Simulation summary

single Bi adatom on clean InP(110) by r²SCAN+rVV10 -> shortest distance to an P atom at the transition state of the lowest-barrier hop 2.83 angstrom, vertical distance above the clean surface's outermost atom at the saddle of the minimum-barrier hop 1.33 angstrom, Bader charge at the transition state for the most favourable hop 0.26 e, size of the adatom's Hirshfeld spin moment at the activated state of the easiest hop 0.45 Bohr magnetons